* LaFe₃Sn₂ in P6/mmm, #191: RPBE net magnetic moment μ 1.02 μ_B/atom
* Sr4Cr6WO16 in C2: PBE+U net magnetic moment μ 0.00 μ_B/atom